Calculated properties

B2H6/a-SiO2 with 4.1 surface Si-CH3 groups per nm², 0.69 intact molecules per nm²; r2SCAN+rVV10 (remark: one small patch, and a learned potential made the glass); adsorption-induced deformation energy of the surface: 0.00 eV; adsorbate deformation energy: 0.00 eV; interaction energy between the deformed adsorbate and the deformed surface: -0.33 eV; nonlocal correlation contribution to the adsorption energy (dispersion): -0.20 eV
MeSO3H adsorbed on hydroxylated monoclinic HfO2(-111), with 2.3 terminal OH and 2.3 bridging OH per nm², 0.76 intact molecules per nm²; r2SCAN+rVV10 (remark: at best metastable, as a reacted form is lower in r2SCAN+rVV10); adsorption-induced deformation energy of the surface: 0.37 eV; adsorbate deformation energy: 0.16 eV; interaction energy between the deformed adsorbate and the deformed surface: -2.11 eV; nonlocal correlation contribution to the adsorption energy (dispersion): -0.40 eV